DFT results

HSE06 hybrid DFT run on Al7GaN8 (space group Cm), B_Al, an ordered alloy, on the 4b site with 4 N neighbours at a mean 1.89 Å (remark: the host's gap may be too narrow) finished: transition level above valence band (+1/0) = 0.51 eV, transition level below conduction band (+1/0) = 4.72 eV
r2SCAN meta-GGA run on O interstitial near the SiO2/Si3N4 interface, 3.0 Å into the amorphous SiO2 from interface 1, bonded to 2 Si at charge 0, bonded to 2 Si at charge -2, Fermi level at the VBM of amorphous Si3N4, against O2 molecules (remark: one site in one model; not converged with the cell's size; not checked against measurements) finished: formation energy (charge -2) = 2.89 eV
RPBE//rev-vdW-DF2 run on N2O* → N2* + O* on acac-precovered Ir(111) (3.1 acac/nm²), 1.61 nm² cell, acac: acetylacetonate (remark: not checked against measurements; an adsorbed state may be short-lived; the layer rearranges into a lower form than its reference; the layer has a lower arrangement that the search missed; the search may have missed a lower arrangement of the layer) finished: reaction energy (each species adsorbed separately) = -1.58 eV
LAK on r2SCAN geometries run on amorphous indium-zinc oxide (5:1 In:Zn), In atom (with a share of the trapped electrons; neighbours O at 2.10, 2.13 and 2.21 Å; nearest metal Zn at 3.01 Å; 2.43 Å from the defect) at interstitial H (charge -1; as a hydroxyl; nearest metals In at 2.4 Å, In at 2.7 Å, In at 2.8 Å, In at 2.8 Å and Zn at 3.2 Å) (remark: such values missed their lab check, which had only other elements; a learned potential made the glass; it may ionize in a larger cell; metals trap two of the electrons, and in HSE06 such forms are almost never as stable as charge +1; includes a lasting rearrangement of the glass) finished: quadrupole coupling C_Q of ¹¹⁵In = -318 MHz, field-gradient asymmetry η = 0.73
RPBE run on isolated Cu adatom on one pseudomorphic Cu layer grown on Pt(111) (remark: the same calculation in r2SCAN+rVV10 missed its lab check on metal adatoms; the added element's arrangement is assumed) finished: adsorption energy from the free atom (negative if bound) = -2.428 eV
HSE06 hybrid DFT run on α-quartz SiO2 (space group P3221), Sn on Si's site next to interstitial O, in its lowest form at each charge (remark: the supercell may bias an open shell's anisotropy; not checked against measurements) finished: change in formation energy at a hydrostatic volume change of -1.5% (charge +1, Fermi level at the valence band top) = 73 meV, change in formation energy at a hydrostatic volume change of +1.5% (charge +1, Fermi level at the valence band top) = -60 meV, change in formation energy at -2% biaxial strain in the (001) plane (charge +1, Fermi level at the valence band top) = 195 meV, change in formation energy at +2% biaxial strain in the (001) plane (charge +1, Fermi level at the valence band top) = -110 meV, change in formation energy at -1% strain under uniaxial stress along [100] in the most favourable orientation (charge +1, Fermi level at the valence band top) = -31 meV, change in formation energy at +1% strain under uniaxial stress along [100] in the most favourable orientation (charge +1, Fermi level at the valence band top) = -67 meV
r2SCAN on HSE06 geometries run on hexagonal lanthanum(III) oxide, Zr_La-Hf_La associate, charge +1, spin 1/2, about Cs symmetry, nucleus: La with 7 O at 2.39 to 2.83 Å, 5.09 Å from the atom with the most spin (remark: this charge is never the stable one) finished: net spin on the atom (in its Voronoi cell) = 0.041 electrons
TASK on r2SCAN geometries run on AlP (F-43m) with 6.25% of the P atoms replaced by C (1.5×10²¹ cm⁻³), periodic array of neutral dopants, at the undoped r2SCAN lattice, no spin-orbit coupling (remark: not checked against measurements) finished: shift of the valence band edge on doping (aligned at the host's cores) = 0.154 eV, spectral weight kept by the valence band edge = 98 %, share of the valence band edge on C = 4.2 %, shift of the conduction band edge on doping (aligned at the host's cores) = 0.126 eV, spectral weight kept by the conduction band edge = 99 %, share of the conduction band edge on C = 1.9 %
r2SCAN meta-GGA run on beta-silicon nitride (space group P63/m), O_i-P_Si associate, net spin 0 μB at charge +1 and 1 μB at charge 0, in a metastable form at charge +1 (remark: it has rearranged away from the named sites; the pair isn't bound at some charges; one vibration describes it poorly; one charge would lose its carrier to a band; from an extrapolated curve; such values missed their lab check) finished: Huang Rhys factor (charge +1, from the geometry of charge 0) = 15
DFT (PBEsol) run on Rh(111) with no preadsorbed species, band of the antisymmetric Rh-O stretch of O bonded to C and three Rh (mixed with the skeletal bend at Rh bonded to O and 9 Rh; the lower in wavenumber of 2 such; one mode per cell) at the reacting site before the step OMe* + H* → MeOH (earlier: MeOH dissociates at a bond to H), 1.0 nm² cell (remark: not checked against measurements) finished: infrared intensity (per cell, field normal to the surface) = 0.1 km/mol
PBEsol ΔSCF on r2SCAN geometries run on zinc-blende indium(III) phosphide (space group F-43m), H_i-N_P associate, charge +1, atom: P with 4 In at 2.49 to 2.60 Å, 3.8 Å from the defect (remark: such values missed their lab check, which had only other elements; one k-point can split like atoms by about 0.3 eV) finished: core-level P 2p binding-energy shift (relative to the perfect crystal) = 0.39 eV
optB88-vdW//rev-vdW-DF2 run on reaction CHCHCHCC* → CHCHCH* + C2* on Al/Cu-terminated η2-CuAl(001) (axes b < c < a) (remark: not checked against measurements; the surface itself rearranges) finished: reaction energy (each species adsorbed separately) = 0.32 eV